Calculated properties

4H-SiC, chlorine substitutional on carbon neighboring oxygen at an interstitial site, 4H polytype, charge +3, C1 symmetry, local vibrational mode: the only one, an asymmetric C-O-Si stretch by RPBE at r2SCAN's lattice (remark: the structure may be metastable in r2SCAN) => harmonic vibrational frequency 1160 cm-1
baddeleyite-type HfO₂, ruthenium substitutional on hafnium, net spin moment: 2 μB for charge +2, 3 μB for charge +1 by HISS (remark: a lower electronic state was found; the host also self-traps holes; such barriers missed their lab check, and real ones can be far lower) => classical h⁺ capture barrier (CCD curve crossing, q_initial = +1) 0.13 eV, Marcus barrier height for hole trapping at the defect with charge +1 0.12 eV
a-InZnO (In:Zn = 5:1), O atom (bonded to 3 In and 1 Zn; 2.96 Å from the defect) at an O vacancy (charge 0; the missing O was bonded to 3 In; nearest metals In at 1.9 Å, In at 2.5 Å, In at 2.5 Å, In at 3.1 Å and In at 3.3 Å) by LAK on r2SCAN geometries (remark: such values missed their lab check; a learned potential made the glass; it may ionize in a larger cell; the sign means little, as η is near 1) => ¹⁷O quadrupolar coupling constant C_Q 3.34 MHz
reaction Co(acac)3* → Co(acac)2* + acac* on Al/Co-terminated CoAl(110), acac: acetylacetonate by RPBE//rev-vdW-DF2 (remark: DFT didn't follow the whole path) => apparent activation energy relative to the gas-phase reactant 1.47 eV
Si dangling bond (backed by two Si and one O) with added O near the interface of HfO2 on Si(001), d = 0.5 Å into Si, interface 1: upper Si(001)/HfO₂ by DFT-HSE06 (remark: one site in one model; shallow levels aren't counted; a lower structure may be missing; the passivant also bonds to other atoms) => thermodynamically stable charge state across the entire band gap of Si -1 e
the gas-phase silylation Rh(acac)3 + SiH4 → Rh(SiH3)(acac)2 + Hacac, Hacac: acetylacetone (enol), acac: acetylacetonate by transition-state theory with Eckart tunneling on ωB97M-V//ωB97X-D3(BJ) (remark: not checked against measurements; part of the path wasn't followed, so the barrier may be higher) => log10 of the high-pressure-limit rate constant (cm³ molecule⁻¹ s⁻¹) at 100 °C -30.2, log10 of the high-pressure-limit rate constant (cm³ molecule⁻¹ s⁻¹) at 200 °C -26.5, log10 of the high-pressure-limit rate constant (cm³ molecule⁻¹ s⁻¹) at 300 °C -24.0, log10 of the high-pressure-limit rate constant (cm³ molecule⁻¹ s⁻¹) at 400 °C -22.3
GeH₂(SH) + H⁻ channel of DEA to gaseous GeH₃(SH) by CCSD(T)//ωB97X-D3(BJ) (remark: not checked against measurements) => thermodynamic energy threshold E_thr at 0 K 2.76 eV
a-InGaO (In:Ga = 2:1), In atom (neighbours O at 2.10, 2.10, 2.12, 2.15, 2.27 and 2.56 Å; nearest metal Ga at 3.29 Å), quenched sample no. 2, free of defects by DFT-r2SCAN (remark: not checked against measurements; a learned potential made the glass) => initial-state ΔBE(In 1s) vs. the In mean in the defect-free film -0.10 eV